Simulation summary

With HSE06, we obtain for CuMgP₂O₇ (C2/c) a magnetization M of 0.09 μB/atom.
With LDA, we obtain for a (100) film of Hf2IrCo2 (about 10 Å thick (on the ordered crystal's own axes)) a magnetization M of 0.17 μB/atom.
Calculations on TiVO₄(100) (Pmma) (d_slab = 5.7 Å) with HISS yield a magnetization M of 0.17 μB/atom.
With HSE06, we obtain for Co₃Pd(100) (I4/mmm) (d_slab = 3.6 Å) (remark: doubtful: the run may have ended in a false, metastable or unconverged electronic or spin state) a magnetization M of 1.62 μB/atom.
With LDA+U, we obtain for NpS (Fm3̄m) a magnetization M of 2.15 μB/atom.
Calculations on CsNiBr₃ (P6₃/mmc) with r2SCAN+rVV10 yield a magnetization M of 0.40 μB/atom.
Calculations on TaMn₂Ge(110) (Fm3̄m) (d_slab = 10.4 Å) with rMS-RPBEl yield a magnetization M of 1.31 μB/atom.
With GGA-PBEsol, we obtain for Fe₂Co₄InGa (P4/mmm) a magnetization M of 1.26 μB/atom.
Calculations on LiMnF₄(010) (P2₁/c) (d_slab = 11.6 Å) with HISS yield a magnetization M of 0.67 μB/atom.
Calculations on Ti₂CoCu(110) (P4mm) (d_slab = 6.4 Å) with r²SCAN yield a magnetization M of 0.38 μB/atom.
Calculations on Ir₄Co₅(100) (I4/mmm) (d_slab = 7.7 Å) with r2SCAN+rVV10 yield a magnetization M of 1.30 μB/atom.
Calculations on RhPd₄Ni₄ (I4/mmm) with HSE06 yield a magnetization M of 0.67 μB/atom.
With GGA-PBEsol, we obtain for PrGeSi(110) (Imma) (d_slab = 4.3 Å) (remark: doubtful: the cells may differ in a second way, such as a distortion that only some of them made, so their differences needn't come from the stated change) a magnetization M of 0.25 μB/atom.
With optB86b-vdW, we obtain for FePt2Pd2Ni3 (P2/m) a magnetization M of 0.79 μB/atom.
With vdW-DF-cx, we obtain for Ba₂CoN₂(010) (C2/m) (d_slab = 5.6 Å) a magnetization M of 0.23 μB/atom.
With GGA-PBEsol, we obtain for the (11-20) surface of TlCrOsO6 (P312) (5.1 Å film) a magnetization M of 0.11 μB/atom.